crystal	space group	theory	calculated smallest direct gap [eV]
Ra3CaN2F2	No. 8	HSE	1.93